Computed values

- Ag1 O8 P2 Pt1 (P-1): DFT (r2SCAN) nearest neighbours (P–O) 1.52 Å, nearest neighbours (Pt–O) 1.98 Å, nearest neighbours (Ag–O) 2.08 Å
- Cl1 Cs2 F3 H2 (Fmm2): DFT (r2SCAN) nearest neighbours (H–F) 1.00 Å, nearest neighbours (H–Cl) 1.74 Å, nearest neighbours (Cs–F) 3.10 Å
- Br4 K2 O2 U1 (C2/m): r2SCAN+rVV10 nearest neighbours (U–O) 1.77 Å, nearest neighbours (U–Br) 2.83 Å, nearest neighbours (K–Br) 3.35 Å
- Y3Pd2Ge4 (C2/m): DFT (r2SCAN) nearest neighbours (Pd–Ge) 2.42 Å, nearest neighbours (Y–Pd) 3.08 Å, nearest neighbours (Y–Ge) 3.12 Å
- Ag5 La6 Sc1 (Cmmm): DFT (r2SCAN) nearest neighbours (La–Ag) 3.13 Å, nearest neighbours (La–Sc) 3.39 Å
- Ba1 Ir1 O3 (C2/c): DFT (r2SCAN) nearest neighbours (Ir–O) 1.99 Å, nearest neighbours (Ba–O) 2.64 Å
- Al1 Ga12 Y3 (P4/mmm): DFT (r2SCAN) nearest neighbours (Ga–Al) 2.79 Å, nearest neighbours (Ga–Ga) 2.79 Å, nearest neighbours (Y–Ga) 3.00 Å
- Cu1 Mg1 Rh1 (Imma): DFT (r2SCAN) nearest neighbours (Cu–Cu) 2.41 Å, nearest neighbours (Rh–Cu) 2.50 Å, nearest neighbours (Mg–Rh) 2.89 Å
- Au4 Ca2 In1 Zn3 (P-4m2): DFT (r2SCAN) nearest neighbours (Au–Zn) 2.50 Å, nearest neighbours (Au–In) 2.75 Å, nearest neighbours (Ca–Au) 3.25 Å
- Bi1 Fr3 O4 (P-1): r2SCAN+rVV10 nearest neighbours (Bi–O) 2.02 Å, nearest neighbours (Fr–O) 2.88 Å
- YMg2GaGe2 (Pmc21): DFT (r2SCAN) nearest neighbours (Ga–Ge) 2.68 Å, nearest neighbours (Mg–Ge) 2.71 Å, nearest neighbours (Y–Ge) 2.93 Å
- Cl3 Cr3 I4 Se1 (P3m1): r2SCAN+U+rVV10 nearest neighbours (Cr–Cl) 2.39 Å, nearest neighbours (Cr–Se) 2.49 Å, nearest neighbours (Cr–I) 2.73 Å
- Rh2 Te1 (Pnma): DFT (r2SCAN) nearest neighbours (Rh–Te) 2.49 Å
- F2 O2 Rb3 (Immm): DFT (r2SCAN) nearest neighbours (O–O) 1.33 Å, nearest neighbours (Rb–F) 2.78 Å, nearest neighbours (Rb–O) 2.81 Å
- Tl3CaCu2F9 (C2): r2SCAN+U nearest neighbours (Cu–F) 1.90 Å, nearest neighbours (Ca–F) 2.20 Å, nearest neighbours (Tl–F) 2.72 Å
- As2 Co2 Ni3 (Ibam): DFT (r2SCAN) nearest neighbours (Ni–As) 2.31 Å, nearest neighbours (Co–As) 2.33 Å